Calculated properties

According to r2SCAN+rVV10 with HSE06 band edges, I4/mmm Pa(110) on P-6m2 InSe(0001) (remark: this method failed a lab check: a barrier's change between two metals on one substrate) has an electron barrier of 0.97 eV and a hole barrier of 0.13 eV. According to a dielectric-dependent hybrid + spin-orbit coupling, a BiAlO3/La0.5Bi0.5Al0.25Ga0.75O3 heterostructure, coherently strained to (001)-oriented La0.5Bi0.5Al0.25Ga0.75O3 (remark: this method failed a lab check: barrier for electrons) has an electron barrier from the first layer into the second of 0.875 eV.